According to PBEsol + transition-state theory with r2SCAN vibrations, AuAl [P2_1/m, No. 11] (0.2 at.% excess Al, cell with β = 92°) (remark: the same calculation in r2SCAN missed its lab check on diffusion in compounds; a lower path may exist) has an Ea of the formula-unit net-transport diffusivity (not tracer) at 300 °C, ∥ b of 1.18 eV, a log10 Db of whole formula units (Db in cm²/s, net transport along b, not tracer) at 100 °C of -21.4, a log10 Db of whole formula units (Db in cm²/s, net transport along b, not tracer) at 300 °C of -15.8 and a log10 Db of whole formula units (Db in cm²/s, net transport along b, not tracer) at 400 °C of -14.1.
At the r2SCAN + transition-state theory with r2SCAN vibrations level, Ti5Si3 [P63/mcm] (stoichiometric crystal) (remark: this method missed its lab check on diffusion in compounds; uses lower magnetic states in which it wasn't relaxed; a lower path may exist) shows a diffusion activation energy Q in the c direction at 300 °C for net transport of entire formula units (not tracer diffusion) of 4.13 eV, a lg(D∥c/(cm²/s)) for net, non-tracer transport of complete formula units, T = 100 °C of -54.8, a lg(D∥c/(cm²/s)) for net, non-tracer transport of complete formula units, T = 300 °C of -35.3, a lg(D∥c/(cm²/s)) for net, non-tracer transport of complete formula units, T = 400 °C of -29.9, a pre-exponential factor of the net-transport (non-tracer) diffusion coefficient of whole formula units along the c axis of 10 cm²/s and a pressure-derived activation volume Va of the formula-unit mass-transport diffusivity (non-tracer), along [001] of 0.27 atomic volumes.
At the RPBE + transition-state theory with r2SCAN vibrations level, Ni5Al3 [Cmmm, No. 65] (0.2 at.% excess Al, with the a axis shorter than b) (remark: the same calculation in r2SCAN missed its lab check on diffusion in compounds; a lower path may exist) shows a local Arrhenius slope −kB ∂ln D/∂(1/T) at 300 °C for net-transport, non-tracer D of whole formula units along a of 2.71 eV, a common logarithm of the a-axis net-transport diffusivity (not the tracer value) of whole formula units in cm²/s at 100 °C of -39.4, a common logarithm of the a-axis net-transport diffusivity (not the tracer value) of whole formula units in cm²/s at 300 °C of -26.6 and a common logarithm of the a-axis net-transport diffusivity (not the tracer value) of whole formula units in cm²/s at 400 °C of -23.1.
At the RPBE + transition-state theory with r2SCAN vibrations level, TiSi2 [Cmcm, No. 63] (0.2 at.% excess Ti) (remark: the same calculation in r2SCAN missed its lab check on diffusion in compounds; leaves out a mechanism that could be faster; a lower path may exist) shows an Ea of the formula-unit net-transport diffusivity (not tracer) at 300 °C, ∥ b of 5.38 eV, a log10 Db of whole formula units (Db in cm²/s, net transport along b, not tracer) at 100 °C of -67.8, a log10 Db of whole formula units (Db in cm²/s, net transport along b, not tracer) at 300 °C of -42.6 and a log10 Db of whole formula units (Db in cm²/s, net transport along b, not tracer) at 400 °C of -35.6.
According to r2SCAN + transition-state theory with r2SCAN vibrations, HfSi2 [Cmcm, No. 63] (0.2 at.% excess Si) (remark: this method missed its lab check on diffusion in compounds; a lower path may exist) has a local Arrhenius slope −kB ∂ln D/∂(1/T) at 300 °C for net-transport, non-tracer D of whole formula units along a of 3.72 eV, a common logarithm of the a-axis net-transport diffusivity (not the tracer value) of whole formula units in cm²/s at 100 °C of -51.5, a common logarithm of the a-axis net-transport diffusivity (not the tracer value) of whole formula units in cm²/s at 300 °C of -34.0, a common logarithm of the a-axis net-transport diffusivity (not the tracer value) of whole formula units in cm²/s at 400 °C of -29.1, a frequency factor D0 for net diffusion of complete formula units along [100], not tracer diffusion of 0.06 cm²/s and an a-axis formula-unit diffusion activation volume for net mass transport, not tracer diffusion of 1.18 atomic volumes.
At the RPBE + transition-state theory with r2SCAN vibrations level, Ni2Al3 [P-3m1] (0.2 at.% excess Al) (remark: the same calculation in r2SCAN missed its lab check on diffusion in compounds; leaves out a mechanism that could be faster; a lower path may exist) shows an Ea(Df.u., ⊥ c, 300 °C) for net transport of whole formula units, non-tracer of 2.68 eV, a lg(D⊥c/(cm²/s)) for net, non-tracer transport of complete formula units, T = 100 °C of -38.9, a lg(D⊥c/(cm²/s)) for net, non-tracer transport of complete formula units, T = 300 °C of -26.5 and a lg(D⊥c/(cm²/s)) for net, non-tracer transport of complete formula units, T = 400 °C of -22.9.
At the RPBE + transition-state theory with r2SCAN vibrations level, CuAl [C2/m] (stoichiometric crystal, cell with β = 125°) (remark: the same calculation in r2SCAN missed its lab check on diffusion in compounds; leaves out a mechanism that could be faster; a lower path may exist) shows an Ea of the formula-unit net-transport diffusivity (not tracer) at 300 °C, ∥ b of 1.51 eV, a log10 Db of whole formula units (Db in cm²/s, net transport along b, not tracer) at 100 °C of -21.5, a log10 Db of whole formula units (Db in cm²/s, net transport along b, not tracer) at 300 °C of -14.4 and a log10 Db of whole formula units (Db in cm²/s, net transport along b, not tracer) at 400 °C of -12.4.
At the PBEsol + transition-state theory with r2SCAN vibrations level, Rh2Si [Pnma, No. 62] (0.2 at.% excess Rh) (remark: the same calculation in r2SCAN missed its lab check on diffusion in compounds; a lower path may exist) shows an Ea of the formula-unit net-transport diffusivity (not tracer) at 300 °C, ∥ b of 3.20 eV, a log10 Db of whole formula units (Db in cm²/s, net transport along b, not tracer) at 100 °C of -47.1, a log10 Db of whole formula units (Db in cm²/s, net transport along b, not tracer) at 300 °C of -32.2 and a log10 Db of whole formula units (Db in cm²/s, net transport along b, not tracer) at 400 °C of -27.9.
According to PBEsol + transition-state theory with r2SCAN vibrations, CuAl2 [I4/mcm, No. 140] (0.2 at.% excess Cu) (remark: the same calculation in r2SCAN missed its lab check on diffusion in compounds; a lower path may exist) has an Ea(Df.u., ⊥ c, 300 °C) for net transport of whole formula units, non-tracer of 1.98 eV, a lg(D⊥c/(cm²/s)) for net, non-tracer transport of complete formula units, T = 100 °C of -27.7, a lg(D⊥c/(cm²/s)) for net, non-tracer transport of complete formula units, T = 300 °C of -18.5 and a lg(D⊥c/(cm²/s)) for net, non-tracer transport of complete formula units, T = 400 °C of -15.9.